Simulation summary

Interstitial Cu in Bi2O2(SO4) (C2/c) was studied in the study of a defect (r2SCAN, against HSE06's band edges), where its defect's formation energy in mid-gap, under the growth that favours it equals 2.07 eV and its interstitial's formation energy in mid-gap, from its element equals 2.07 eV.
A copper monovacancy in keutschite (Cu₂AgAsS₄) was studied in the study of a defect (r2SCAN, against HSE06's band edges), where its defect's formation energy in mid-gap, under the growth that favours it equals 0.03 eV.
Silver in an interstitial position in IrSc₃O₆ (R3̄) was studied in the study of a defect (r2SCAN, against HSE06's band edges), where its defect's formation energy in mid-gap, under the growth that favours it equals 3.95 eV and its interstitial's formation energy in mid-gap, from its element equals 3.95 eV.
Within the study of a defect (r2SCAN, against HSE06's band edges), silicon incorporated on the phosphorus sublattice in ordered Ga₀.₇₅Al₀.₂₅P (P4̄3m) is found to have a defect's formation energy in mid-gap, under the growth that favours it of 0.71 eV.
Within the study of a defect (r2SCAN, against HSE06's band edges), Mg on Al's site in Al2Mo3O12 (Pbcn) is found to have a defect's formation energy in mid-gap, under the growth that favours it of 0.62 eV.
Sn on Bi's site in orthorhombic Bi2Se3 (Pnma) was studied in the study of a defect (r2SCAN+rVV10, against HSE06's band edges), where its defect's formation energy in mid-gap, under the growth that favours it equals 0.49 eV and its defect's formation energy in mid-gap on its cheapest site, under the growth that favours it equals 0.49 eV.
Within the study of a defect (r2SCAN+rVV10, against HSE06's band edges), sulfur in an interstitial position in In₄Cu₃AgTe₈ (P1) is found to have a defect's formation energy in mid-gap, under the growth that favours it of 1.63 eV and an interstitial's formation energy in mid-gap, from its element of 1.03 eV.
Chlorine in an interstitial position in Mo₃Bi₂O₁₂ (P2₁/c) was studied in the study of a defect (r2SCAN, against HSE06's band edges), where its defect's formation energy in mid-gap, under the growth that favours it equals 1.95 eV and its interstitial's formation energy in mid-gap, from its element equals 0.75 eV.